With r²SCAN with HSE06 band edges, we obtain for the Lu vacancy in LuBiB2O6 in R-3 (in the growth that favours it most) a formation energy with Fermi level in mid gap of 0.36 eV.
With r²SCAN, we obtain for the (111) surface of HoB6 in Pm-3m (ending in 3 B over Ho) a tensile surface stress averaged over directions of 0.8 N/m.
Calculations on MoTi4C4 in I4/m with r²SCAN yield a nearest neighbours (Ti–C) of 2.05 Å and a nearest neighbours (Mo–C) of 2.13 Å.
With r²SCAN with HSE06 band edges, we obtain for F on the O site in KBOF2 in P2_1/c (site 4e at 0.2 0.14 0.3, in the growth that favours it most) a formation energy with Fermi level in mid gap of 0.96 eV.
Calculations on C on N's site in MgSnN2 in I-42d with r²SCAN with HSE06 band edges yield a unpaired electrons (charge +1) of 2, a unpaired electrons (charge 0) of 1 and a unpaired electrons (charge -1) of 0.00.
Calculations on the (0001) surface plane of In3Pt2 in P-3m1 (top layer In, then Pt) with r²SCAN yield a work function of 4.13 eV.
Calculations on a Ge dopant on an As site in SbAsSe3 in Pnma with HSE (remark: further charges may be stable) yield a transition level above valence band (+1/-1) of 0.46 eV and a transition level below conduction band (+1/-1) of 0.47 eV.
Calculations on a dilute Al solute in InPdCa in Pnma with r²SCAN (remark: it replaces In) yield a heat of solution at saturation of 0.11 eV and a change of volume of -6.8 Å³ per solute atom.
With HSE, we obtain for the (001) surface plane of HfCu4Te4 in I-42m (top layer Cu, then 2 Te, from the bulk band edges) an electron affinity of 2.52 eV.
With r²SCAN, we obtain for a dilute Al solute in Nb5Te4 in I4/m (remark: it replaces Te) a heat of solution at saturation of 0.97 eV and a change of volume of -6.0 Å³ per solute atom.
Calculations on the (211) surface plane of ZrHfO4 in P4/nbm (top layer O (out of HfZrO2), then half a plane of O, half a plane of O, HfZrO (out of HfZrO2) and HfZrO2) with r²SCAN yield a surface energy of 1.27 J/m2.
With HSE, we obtain for the (0001) surface plane of ilmenite-type MnGeO3 (top layer Mn, then 3 O, from the bulk band edges) an electron affinity of 1.48 eV.
With r²SCAN, we obtain for the (111) surface plane of Rh2Lu Laves phase (top layer half a plane of Lu, then Rh and, on the other side, top layer half a plane of Lu, then 3 Rh) a mean surface energy of 2.05 J/m² and a mean tensile surface stress averaged over directions of 2.0 N/m.
Calculations on a self-trapped hole in delta-UO3 with r²SCAN (remark: The perfect crystal gains by a distortion that a defect or a carrier set off in another calculation, so it is probably unstable at 0 K, and these numbers are for the undistorted form; no self-trapped carrier was found) yield a trapping energy of 0.00 eV.
Calculations on Zr interstitial migration in BN (zinc-blende, q = +4) with RPA+ on r²SCAN's orbitals (remark: In r2SCAN a form with the displaced host atom further from the guest, or the host further rearranged, lies up to 0.6 eV below the lowest compact form; this method missed its lab check) yield a migration barrier (in all three dimensions) of 3.81 eV.
With r²SCAN+U, we obtain for the (10-10) surface plane of 6H-MoCr2Ba3O9 (top layer 2 O, then Ba2Cr2O2) a moment within spheres of topmost atoms (Cr) of 2.19 μB.
With r²SCAN, we obtain for the (100) surface plane of B2 CoTi (top layer half a plane of Co, then Ti) a work function of 4.27 eV.
With DD-RSH-CAM, we obtain for the O vacancy in BaAl2O7B2 in R32 (site 18f at 0.03 0.57 0.93) a transition level above valence band (+2/0) of 4.79 eV, a transition level below conduction band (+2/0) of 4.45 eV, a transition level above valence band (0/-1) of 8.38 eV and a transition level below conduction band (0/-1) of 0.87 eV.
Calculations on Al on the Ca site in α-AlCaF5 with r²SCAN with HSE06 band edges (remark: further charges may be stable) yield a zero phonon line (hole capture at charge -1) of 8.02 eV, a relaxation energy (hole capture at charge -1) of 2.21 eV, a mean phonon energy (hole capture at charge -1) of 51 meV, a lower bound on the Huang Rhys factor (hole capture at charge -1) of 43.1, a classical barrier to nonradiative capture (hole capture at charge -1) of 3.81 eV and an emission peak if radiative (hole capture at charge -1) of 5.81 eV.
Calculations on GaAuTe3 in P-1 with HSE yield a calculated layer band gap of 1.34 eV.
Calculations on the (31-2) surface plane of Ir8Fe3 in C2/m (top layer Ir8Fe3, then Ir8Fe3) with r²SCAN yield a moment within spheres of topmost atoms (Fe) of 3.35 μB.
With HSE, we obtain for a Fe dopant on a Ta site in TaAlO4 in I4_1md a transition level above valence band (0/-1) of 0.60 eV, a transition level below conduction band (0/-1) of 3.68 eV, a transition level above valence band (-1/-2) of 1.09 eV, a transition level below conduction band (-1/-2) of 3.18 eV, a transition level above valence band (-2/-3) of 3.95 eV and a transition level below conduction band (-2/-3) of 0.33 eV.
With r²SCAN with HSE06 band edges, we obtain for Li on Cd's site in CdGaAsS in R3m (remark: further charges may be stable) a unpaired electrons (charge 0) of 1 and a unpaired electrons (charge -1) of 0.00.
With r²SCAN, we obtain for the (10-11) surface plane of Rh2Mg5 in P6_3/mmc (top layer half a plane of Mg, then Mg and 2 Rh) a surface energy of 1.14 J/m2.